Simulation summary

PBEsol ΔSCF on r2SCAN+rVV10 geometries run on HfO₂ (amorphous, 6.7 surface OH per nm²), C atom (bonded to H and 2 C; one of 3 alike) of intact adsorbed pyridine, adsorbed at an areal density of 0.84/nm² (remark: its lab check passed, but had no case like this; one small patch, and a learned potential made the glass) finished: C 1s core-level binding energy (CLBE, from the surface's pre-adsorption vacuum level, aligned to one measured peak) = 289.96 eV
PBEsol ΔSCF on r2SCAN+rVV10 geometries run on bare amorphous InGaZnO4, C atom (in C2H5; bonded to 2 H and C, and to In of the surface) of reacted InEt3 (split into C4H10In (on O) and C2H5 (on In)), coverage 0.86 per nm² (remark: its lab check passed, but had no case like this; one small patch, and a learned potential made the glass; other products may be lower) finished: C 1s core-level binding energy (CLBE, from the surface's pre-adsorption vacuum level, aligned to one measured peak) = 289.93 eV
HSE06 ΔSCF on r2SCAN+rVV10 geometries run on SiO₂ (amorphous, 4.1 surface OH per nm²), C atom (in C12H14Hf; bonded to 3 C and Hf; one of 2 alike) of the adsorbed product of the step O-H* + O-Hf(MeCp)2(OMe)* → (O)2Hf(MeCp)2* + MeOH (earlier: Hf(MeCp)2Me(OMe) binds at O-H and loses Me as CH4), adsorbed at an areal density of 0.69/nm² (remark: its lab check passed, but had no case like this; one small patch, and a learned potential made the glass; the surface is metastable, as it has a lower form; the product may have lower forms) finished: C 1s core-level binding energy (CLBE, from the surface's pre-adsorption vacuum level, aligned to one measured peak) = 290.43 eV
RPBE ΔSCF on r2SCAN+rVV10 geometries run on clean Mo(110) surface, C atom (bonded to H and 2 C, and to 2 Mo of the surface) of intact adsorbed PhSH, adsorbed at an areal density of 0.89/nm² (remark: its lab check passed, but had no case like this; at best metastable, as a reacted form is lower) finished: EB(C 1s) (EF = 0, calibrated to one experimental line) = 284.63 eV
PBEsol ΔSCF on r2SCAN+rVV10 geometries run on bare Ir(111), C atom (bonded to 2 F and C, and to Ir of the surface; one of 2 alike) of intact adsorbed hexafluorobutadiene, coverage 0.98 per nm² (remark: its lab check passed, but had no case like this) finished: EB(C 1s) (EF = 0, calibrated to one experimental line) = 287.32 eV
r2SCAN ΔSCF on r2SCAN+rVV10 geometries run on gaseous (tert-butyl)arsine (AsH2(tBu)), C atom (bonded to 3 H and C; one of 3 alike), isolated molecule (remark: its lab check passed, but lacked some of these elements) finished: C 1s core ionization energy (vacuum-level reference, calibrated using one measured peak) = 290.50 eV, C 1s core-level shift with respect to C bound to 4 H atoms in gaseous CH₄ = -0.34 eV, ΔBE_initial(C 1s) vs. C bonded to 4 H in CH₄(g) = 0.45 eV, C 1s BE shift due to final-state effects, referenced to C with 4 bonded H neighbors in CH₄ vapor = -0.79 eV
RPBE ΔSCF on r2SCAN+rVV10 geometries run on clean (110)-oriented RuAl surface, C atom (in C5CrO5; bonded to O and Cr; one of 2 alike) of reacted Cr(CO)6 (split into C5CrO5 (on Al and Ru) and CO (on Al and Ru)), adsorbed at an areal density of 1.00/nm² (remark: its lab check passed, but had no case like this; other products may be lower) finished: EB(C 1s) (EF = 0, calibrated to one experimental line) = 285.45 eV
PBEsol ΔSCF on r2SCAN+rVV10 geometries run on Si(100)-(2×1), with one OH and one H on each dimer, and every OH on the same side of the row, C atom (bonded to 3 H and Al; one of 2 alike) of intact adsorbed AlMe2(OiPr), coverage 0.85 per nm² (remark: its lab check passed, but had no case like this) finished: C 1s core-level binding energy (CLBE, from the surface's pre-adsorption vacuum level, aligned to one measured peak) = 287.23 eV